Computed values

compound  space group  theory  result
Zn2SnGeAs4  I-4  PET-OMat-S (machine-learned potential)  bulk modulus B0 54 GPa
Ba3Fe2PbSe9  P-3m1, no. 164  r2SCAN  magnetic moment 0.48 μB per atom